H diffusion in bulk Al
functional: DFT-PBEsol
remark: the same calculation in r2SCAN missed its lab check
diffusion barrier of interstitial H: 0.17 eV

H diffusion along the Σ3(111)[11̄0] symmetric tilt GB in fcc Ir
functional: DFT-PBEsol
remark: the same calculation in r2SCAN missed its lab check
interstitial H E_m ∥ [11̄0]: 0.40 eV
interstitial H E_m ∥ [112̄]: 0.40 eV